Rh (rhodium metal) in Fm-3m, pair of Ti atoms, each substituting for Rh,, separated by 3.78 Å, their lattice sites by 3.81 Å, 4 host atoms adjacent to both, 108-site supercell / RPBE on rescaled r2SCAN geometries (remark: the same calculation in r2SCAN missed its lab check on indium's pairs in Cu and Ag; the interaction reaches far, so further shells and periodic images may matter) / binding energy (positive for attraction) -0.068 eV